First-principles data

crystal	case	functional	remark	metastable transition level above valence band (-1/-2) [eV]
h-boron nitride	nitrogen-aluminum pair (NB–AlB)	DFT (r2SCAN)	some electrons of Al_B–N_B(-2) may be the host's own; the host may rearrange around Al_B–N_B(-2)	3.76